Calculated properties

Calculations on Al5Os6Mn (Cmmm) with DFT (PBEsol) yield a reflectance (589 nm) of 49.86 %, an index of refraction at 589 nm of 2.916, an optical extinction coefficient at a wavelength of 589 nm of 2.816, an index of refraction at 193 nm of 1.839 and an optical extinction coefficient at a wavelength of 193 nm of 1.683.
Calculations on Hg2Ge2TeSe (P21/m) with DFT-LDA (remark: doubtful: it includes the strain energy of another functional's geometry) yield an enthalpy of formation of -0.06 eV per atom.
Calculations on ordered Sc0.25In0.75N (P-43m) with DFT-LDA yield a shear modulus (VRH average) of 48.99 GPa, a Young's modulus (Voigt–Reuss–Hill average) of 132.5 GPa, a C11 of 184.8 GPa, a C12 of 131.8 GPa and a C44 of 73.87 GPa.
With r2SCAN+SOC, we obtain for BaSrHfS4 (Cmmm) (remark: doubtful) a direction-averaged hole mass mh (harmonic mean) of 0.879 m_e.
With rVV10, we obtain for C6H4INO (P21) (remark: doubtful) a direction-averaged hole mass mh (harmonic mean) of 3.572 m_e.
Calculations on Ga2Al2Sb3As (P3m1) with PET-OMat-S (machine-learned potential) (remark: without LO-TO splitting) yield a highest phonon wavenumber at q = 0 (without LO–TO splitting) of 317 cm⁻¹.
With DFT (PBEsol), we obtain for Al2PtCo3Ir2 (Pmmm) (-0.5% (001) biaxial strain) a calculated bandgap of 0.00 eV.
With DFT-LDA, we obtain for Rb2CuPo2 (Ibam) (+0.5% biaxial strain in the (001) plane) a D(E) averaged from about 0.2 eV below to about 0.2 eV above EF of 0.907 states/eV per atom.